Simulation summary

At the vdW-DF-cx level, Au2Ba3OSr (C2/m) (+0.5% uniaxial strain parallel to [010]) shows a density of states N(E) averaged over approximately EF ± 0.2 eV of 0.746 states/eV per atom.